{"compound": "zinc metagermanate (ZnGeO₃)", "space_group": "Pnma", "method": "r2SCAN meta-GGA", "energy above hull [meV/atom]": 100, "cohesive energy [eV/atom]": 4.45, "density [g/cm³]": 6.67}